formula & space group & case & method & remark & result \\
\hline
gas-phase reaction Ni(CO)3(PH3) → Ni(CO)3 + PH3 & - & - & a collision-limit estimate on PBE0-D3(BJ) & not checked against measurements & log10 of an upper bound on the high-pressure rate constant in s⁻¹ (200 °C) 7.0; log10 of an upper bound on the high-pressure rate constant in s⁻¹ (300 °C) 8.8; log10 of an upper bound on the high-pressure rate constant in s⁻¹ (400 °C) 10.1 \\
gaseous Mg(thd)⁻ & - & singlet, anion of: (2,2,6,6-tetramethyl-3,5-heptanedionato)magnesium & PBE0-D3(BJ)//ωB97X-D3(BJ) & - & electronic energy of the triplet relative to the singlet 0.26 eV \\
Rh5B4 & P63/mmc & r2SCAN structure & PBEsol + Boltzmann transport with a constant mean free path & the same calculation in r2SCAN missed its lab check; a component's sign depends on the scattering that is assumed & ordinary weak-field Hall coefficient at 295 K (negative if electron-like) (field along a) 3.44 ×10⁻¹⁰ m³/C; ordinary weak-field Hall coefficient at 295 K (negative if electron-like) (field along c) 0.703 ×10⁻¹⁰ m³/C; ordinary weak-field Hall coefficient at 295 K (negative if electron-like) (averaged over directions) 2.52 ×10⁻¹⁰ m³/C \\
tetragonal (P42/nmc) Hf0.5Zr0.5O2 & - & clamped to the polar phase's (101) plane at +1% biaxial strain, in its own lowest orientation, one quasi-random Hf16Zr16O64 cell & DFT-LDA & not checked against measurements & shortest edge of the pseudocubic cell 5.023 Å; middle edge of the pseudocubic cell 5.047 Å; longest edge of the pseudocubic cell 5.125 Å \\
isolated neutral Sc–Pb diatomic system & - & lowest electronic state found, classical scattering by the repulsive part of the potential, Pb striking Sc at rest, by laboratory energy & scalar-relativistic r2SCAN & not checked against measurements & nuclear stopping cross section (at 561 eV) 822 eV Å²; nuclear stopping cross section (at 1683 eV) 1490 eV Å²; nuclear stopping cross section (at 5609 eV) 2670 eV Å²; nuclear stopping cross section (at 16827 eV) 4220 eV Å² \\
diamond cubic Si & Fd-3m & In on Si's site, charge 0, spin 1/2, about Cs symmetry, nucleus: Si with 4 Si at 2.34 to 2.36 Å, 6.16 Å from the atom with the most spin & HSE06 hybrid DFT & the cell is far too small for this state; the isotropic part lacks core polarization & isotropic ²⁹Si hyperfine coupling a -1.81 MHz; axial ²⁹Si hyperfine coupling b (A∥ = a + 2b) -3.06 MHz \\
gaseous HfCp(NH2)2 & - & name: diamido(cyclopentadienyl)hafnium & PBE0-D3(BJ)//ωB97X-D3(BJ) & not checked against measurements & vertical ionization energy 5.81 eV; adiabatic ionization energy 5.52 eV \\
the reaction CH3CHCH2* → CH3CHCH* + H* on W(110) & - & - & RPBE//rev-vdW-DF2 & - & activation barrier from the adsorbed reactant 0.31 eV; energy of the transition state relative to the gas-phase reactant -0.53 eV \\